C8H4KNO2 in P21/c | r²SCAN+rVV10 | elastic constant C46 -0.2 GPa
Ca₂Ir₃Ge in R-3m, #166 | DFT (r2SCAN) | real part of the relative permittivity at 633 nm -13 | imaginary relative permittivity (2nk) at 633 nm 27
SrCa₂Ge₄ in Immm, #71 | DFT (r2SCAN) | Vzz(Sr) -2.91 ×10²¹ V/m² | Sr quadrupolar asymmetry parameter ηQ 0.09 | abs(CQ) for Sr 21.5 MHz | Sr NQR frequency ν_NQR (highest line) 3.58 MHz | Vzz(Ca) 0.46 ×10²¹ V/m² | Ca quadrupolar asymmetry parameter ηQ 0.73
potassium ferricyanide (K₃Fe(CN)₆), 1M polytype | DFT (r2SCAN) | formation energy per atom -0.18 eV per atom [observed: K3Fe(CN)6 (phase not stated): formation enthalpy -249.8 kJ/mol (298 K)]
LiCuHfSeS₂ in Cmcm, #63 | DFT (r2SCAN) | hull distance 43 meV atom⁻¹ | energy of cohesion 4.66 eV per atom | ρ 5.72 g/cm³ | ΔHf (incl. SOC) -1.284 eV per atom
Sc₂ZrAg in P4/mmm, #123 | DFT (r2SCAN) | interband ε2 at 3 eV 11 | interband ε2 at 5 eV 4.2
Ca₂Pt₄ZnGe₃ in P-4m2, #115 | DFT (r2SCAN) | avg. Bader charge (Ca) 1.46 e | avg. Bader charge (Pt) -1.08 e | avg. Bader charge (Zn) 0.44 e | avg. Bader charge (Ge) 0.32 e
half-Heusler HoPtBi | DFT (r2SCAN) | Fermi-level density of states g(EF) in the presence of SOC 0.03 per eV per atom
Ta₈Nb₂Au in C2/m, #12 | DFT (r2SCAN) | shortest Ta–Ta distance 2.82 Å | shortest Ta–Nb distance 2.84 Å | shortest Ta–Au distance 2.89 Å
La2Pd4GaSn3 in P-4m2 | DFT (r2SCAN) | number of electrons in occupied 4s states per Ga atom 1.2 | gallium 4s band centre (filled states only, Fermi level at zero) -6.29 eV | number of electrons in occupied 4p states per Ga atom 2.1 | gallium 4p band centre (filled states only, Fermi level at zero) -2.65 eV | number of electrons in occupied 5s states per Sn atom 1.3 | tin 5s band centre (filled states only, Fermi level at zero) -7.72 eV
K₄SrNp₃O₁₂ in Im-3m, #229 | DFT (r2SCAN) | formation energy per atom -2.90 eV per atom
nickel perchlorate in R-3, #148 | r²SCAN+rVV10 | B/G 1.07 | vl 4.30 km s⁻¹ | speed of sound (transverse waves) 2.77 km s⁻¹ | average elastic wave velocity vm 3.04 km s⁻¹ | Debye temperature θD 393 K | minimum lattice contribution to the thermal conductivity 1.0 W/(m·K)